compound  space group  system  method  remark  result
monoclinic CoPSe (cobalt phosphoselenide)  #14  +2.4% (100) biaxial strain  r²SCAN  doubtful: two programs disagree under PBEsol  strain energy per atom 17.80 meV per atom
L10 FeNi  -  +2.25% [100]/[001] shear strain  PET-OMat-S (machine-learned potential)  -  strain energy per atom 2.155 meV per atom; shearing stress 2.740 GPa